Crystal & Space group & Case & Functional & Remark & Result \\
\hline
ordered Zr0.5Ti0.5Sn & Pmn21 & - & DFT-r2SCAN & - & electronic density of states near the Fermi level (within about 0.4 eV) 0.494 states/eV per atom \\
fluorite-type NbH2 & Fm-3m & C substituting for H, 1 in 16 & DFT (LDA) & - & electronic density of states near the Fermi level (within about 0.4 eV) 0.414 states/eV per atom \\
VW2N3 & P-6m2 & neutral W-on-V antisite, 24-atom cell & DFT-PBEsol & - & electronic density of states near the Fermi level (within about 0.4 eV) 0.472 states/eV per atom \\
Ta2Mo3C5 & P-6m2 & O(C) (site 3 of 3), with 6.67% oxygen & DFT (LDA) & - & electronic density of states near the Fermi level (within about 0.4 eV) 0.368 states/eV per atom \\
copper chromium diselenide (CuCrSe2) & R3m & Co(Cu), with 14.3% cobalt & DFT-PBEsol & - & electronic density of states near the Fermi level (within about 0.4 eV) 0.362 states/eV per atom; spin polarisation near the Fermi level 18.13 %; total magnetization of the cell 22.43 Bohr magnetons; max. atomic spin moment m_s 2.961 Bohr magnetons \\
ordered Hf0.25Zr0.75N & R-3m & neutral Zr(Hf), 32 atoms per supercell & r²SCAN+rVV10 & - & electronic density of states near the Fermi level (within about 0.4 eV) 0.294 states/eV per atom \\
Ti2NbVSi8 & Pmm2 & Ge(Si) (site 1 of 8), with 6.25% germanium & DFT (LDA) & - & electronic density of states near the Fermi level (within about 0.4 eV) 0.453 states/eV per atom \\
Ti2Sn2S4Te3Se & - & 2D sheet & DFT-PBE & - & electronic density of states near the Fermi level (within about 0.4 eV) 0.372 states/eV per atom; mixing energy relative to isostructural TiSnS2Se2 and TiSnS2Te2 sheets 1.048 meV per atom \\
dyscrasite (Ag3Sb) & Pmm2 & neutral V(Ag) (site 1 of 3), 32 atoms per supercell & revTPSS & - & electronic density of states near the Fermi level (within about 0.4 eV) 0.317 states/eV per atom \\
Ti3W3Ir2 & Pmm2 & - & DFT-PBEsol & - & electronic density of states near the Fermi level (within about 0.4 eV) 0.720 states/eV per atom \\
K2WBr6 & Fm-3m & - & DFT-PBE & doubtful & electronic density of states near the Fermi level (within about 0.4 eV) 0.761 states/eV per atom \\
MgAu2Al & P63/mmc & neutral Au-on-Al antisite, 32-atom cell & DFT-PBE & - & electronic density of states near the Fermi level (within about 0.4 eV) 0.242 states/eV per atom \\
Ta2TiC3 & P-3m1 & B(C) (next to 3 Ta and 3 Ti), 1/12 substitution & DFT-PBEsol & - & electronic density of states near the Fermi level (within about 0.4 eV) 0.303 states/eV per atom \\
ordered Hf0.4Ti0.6N & I4/mmm & O(N) (next to 1 Hf and 5 Ti), with 10% oxygen & DFT-PBEsol & - & electronic density of states near the Fermi level (within about 0.4 eV) 0.395 states/eV per atom \\
Pd3Sb2Se2 & C2/m & - & PW91 & - & electronic density of states near the Fermi level (within about 0.4 eV) 0.342 states/eV per atom \\
ordered Hf0.5Ti0.5Se2 & P-3m1 & neutral O(i), 24 atoms per supercell & DFT-PBE & - & electronic density of states near the Fermi level (within about 0.4 eV) 0.156 states/eV per atom \\
Ag & R-3m & Au substituting for Ag (site 1 of 2), 3.7% Au & DFT-PBEsol & - & electronic density of states near the Fermi level (within about 0.4 eV) 0.260 states/eV per atom \\
theta-TaN & P-6m2 & neutral N vacancy, 36-atom cell & DFT-PBEsol & doubtful & electronic density of states near the Fermi level (within about 0.4 eV) 0.168 states/eV per atom \\
TaTi2Se6 & - & P(Se) (next to 3 Ti) in a sheet, with 5.56% phosphorus & DFT (LDA) & - & electronic density of states near the Fermi level (within about 0.4 eV) 0.428 states/eV per atom \\
Mo3Al5 & Pmmm & Nb(Mo) (next to 8 Al and 4 Mo), with 16.7% niobium & LDA (VWN) & - & electronic density of states near the Fermi level (within about 0.4 eV) 0.624 states/eV per atom \\
tungsten mononitride (WN) & P63mc & (10-10) surface plane, 5.0 Å thick layer & DFT-r2SCAN & doubtful: the cells may differ in a second way, such as a distortion that only some of them made, so their differences needn't come from the stated change & electronic density of states near the Fermi level (within about 0.4 eV) 0.731 states/eV per atom \\
Si5C & I-4m2 & neutral V(Si) (site 2 of 3), 54 atoms per supercell & DFT-r2SCAN & - & electronic density of states near the Fermi level (within about 0.4 eV) 0.075 states/eV per atom \\
NiAl3 & P-6m2 & - & DFT-PBEsol & - & electronic density of states near the Fermi level (within about 0.4 eV) 0.436 states/eV per atom \\
TaNbCN & P3m1 & - & DFT-PBE & - & electronic density of states near the Fermi level (within about 0.4 eV) 0.379 states/eV per atom \\
aluminum (Al) & - & Cd(Al), with 1.85% cadmium & DFT-r2SCAN & doubtful: the k-mesh, or the interpolation on it, may be too coarse & electronic density of states near the Fermi level (within about 0.4 eV) 0.316 states/eV per atom \\
Sn3Ge2Si & P3m1 & Sb(Si), 1/4 substitution & LAK & - & electronic density of states near the Fermi level (within about 0.4 eV) 0.153 states/eV per atom \\
Z phase (NbCrN) & - & Cu(Cr), 12.5% Cu doping, -1.2% biaxial strain in the (001) plane & DFT-PBE & - & electronic density of states near the Fermi level (within about 0.4 eV) 0.446 states/eV per atom \\
MoSi2-type Hf2Cu & I4/mmm & (001) biaxial strain, ε_∥ = -0.8% & DFT-r2SCAN & - & electronic density of states near the Fermi level (within about 0.4 eV) 0.503 states/eV per atom \\
CSi3 & P3m1 & - & DFT-PBEsol & - & electronic density of states near the Fermi level (within about 0.4 eV) 0.213 states/eV per atom \\
HfTiGe2Si2 & F222 & neutral V(Si), 36 atoms per supercell & rev-vdW-DF2 & - & electronic density of states near the Fermi level (within about 0.4 eV) 0.448 states/eV per atom \\
NbMoGe2Si2 & Pm & In(Ge) (next to 1 Ge, 4 Mo, 1 Nb and 4 Si), with 12.5% indium & DFT-PBE & - & electronic density of states near the Fermi level (within about 0.4 eV) 0.425 states/eV per atom \\
CuPt-type GaAs0.5Sb0.5 & - & Hg(Ga) (next to 3 As and 1 Sb), 1/14 substitution & DFT-PBE & doubtful & electronic density of states near the Fermi level (within about 0.4 eV) 0.137 states/eV per atom \\